DFT results

Within GGA-PBE, Al2GaN4Sc (Pm, No. 6) is found to have a minimum distance from Sc to its nearest neighbors of 2.030 Å and a maximum distance from Sc to its first-shell neighbors of 2.147 Å.
Within GGA-PBEsol, YSc2AlN4 (Cm) is found to have a minimum distance from Sc to its nearest neighbors of 2.168 Å and a maximum distance from Sc to its first-shell neighbors of 2.459 Å.
InN6Sc3Y2 (Cm, No. 8) was studied in GGA-PBE, where its minimum distance from Sc to its nearest neighbors equals 2.253 Å and its maximum distance from Sc to its first-shell neighbors equals 2.379 Å.
AlN2Sc (C2/m, No. 12) was studied in GGA-PBEsol, where its minimum distance from Sc to its nearest neighbors equals 2.131 Å and its maximum distance from Sc to its first-shell neighbors equals 2.250 Å.
Within GGA-PBEsol, YScTi2O7 (C2) is found to have a minimum distance from Sc to its nearest neighbors of 2.073 Å and a maximum distance from Sc to its first-shell neighbors of 2.205 Å.
O7Sc2Ti2 (C2/m, No. 12) was studied in GGA-PBEsol, where its minimum distance from Sc to its nearest neighbors equals 2.043 Å and its maximum distance from Sc to its first-shell neighbors equals 2.161 Å.
Within PBE+D3(BJ), AgBr4Sc (P2/m, No. 10) is found to have a minimum distance from Sc to its nearest neighbors of 2.633 Å and a maximum distance from Sc to its first-shell neighbors of 2.692 Å.
Within GGA-PBEsol, ScNbNi2 (Pm) is found to have a minimum distance from Sc to its nearest neighbors of 2.594 Å and a maximum distance from Sc to its first-shell neighbors of 2.671 Å.
Al3Ga4N8Sc (Pm, No. 6) was studied in r²SCAN, where its minimum distance from Sc to its nearest neighbors equals 2.015 Å and its maximum distance from Sc to its first-shell neighbors equals 2.117 Å.
Within GGA-PBEsol, AlN8Sc7 (C2/m, No. 12) is found to have a minimum distance from Sc to its nearest neighbors of 2.198 Å and a maximum distance from Sc to its first-shell neighbors of 2.284 Å.
Within GGA-PBEsol, ScRh6C2Se2 (Pm) is found to have a minimum distance from Sc to its nearest neighbors of 2.448 Å and a maximum distance from Sc to its first-shell neighbors of 2.535 Å.
Within GGA-PBE, wolframite-type ScTaO4 (P2/c) is found to have a minimum distance from Sc to its nearest neighbors of 2.092 Å and a maximum distance from Sc to its first-shell neighbors of 2.191 Å.
Al2N6Sc3Y (Cm, No. 8) was studied in GGA-PBE, where its minimum distance from Sc to its nearest neighbors equals 2.044 Å and its maximum distance from Sc to its first-shell neighbors equals 2.378 Å.
O8ScTa2Y (P2, No. 3) was studied in GGA-PBEsol, where its minimum distance from Sc to its nearest neighbors equals 2.103 Å and its maximum distance from Sc to its first-shell neighbors equals 2.189 Å.
AlIn3N8Sc2Y2 (P2, No. 3) was studied in GGA-PBE, where its minimum distance from Sc to its nearest neighbors equals 2.209 Å and its maximum distance from Sc to its first-shell neighbors equals 2.349 Å.
O7ScSi2Y (C2, No. 5) was studied in GGA-PBEsol, where its minimum distance from Sc to its nearest neighbors equals 2.100 Å and its maximum distance from Sc to its first-shell neighbors equals 2.140 Å.